Calculated properties

With DFT (LDA), we obtain for the (100) surface of orthorhombic ZnSiN2 [Pna21] (7.9 Å film) (remark: doubtful: it includes the strain energy of another functional's geometry) a specific surface energy of 2.42 J/m2.